DFT results

SrIrCuGe2 [I-4m2, tetragonal] by r²SCAN => field gradient Vzz (Sr) -2.92 ×10²¹ V/m², field gradient's asymmetry (Sr) 0.00, quadrupole coupling size (Sr) 21.5 MHz, highest NQR line (Sr) 3.59 MHz, field gradient Vzz (Cu) 2.86 ×10²¹ V/m², field gradient's asymmetry (Cu) 0.00
C16H15NO3S2 [P-1, triclinic] by r2SCAN+rVV10 => field gradient Vzz (N) -10.2 ×10²¹ V/m², field gradient's asymmetry (N) 0.33, quadrupole coupling size (N) 5.06 MHz, highest NQR line (N) 4.21 MHz
Sr2RuGa3 [P63/mmc] by r²SCAN => field gradient Vzz (Sr) 5.05 ×10²¹ V/m², field gradient's asymmetry (Sr) 0.00, quadrupole coupling size (Sr) 37.2 MHz, highest NQR line (Sr) 6.20 MHz, field gradient Vzz (Ru) -6.29 ×10²¹ V/m², field gradient's asymmetry (Ru) 0.00
Y2Ru2Si2B [C2/m] by r²SCAN => field gradient Vzz (Y) -1.63 ×10²¹ V/m², field gradient's asymmetry (Y) 0.17, field gradient Vzz (Ru) 1.79 ×10²¹ V/m², field gradient's asymmetry (Ru) 0.69, quadrupole coupling size (Ru) 19.9 MHz, highest NQR line (Ru) 5.54 MHz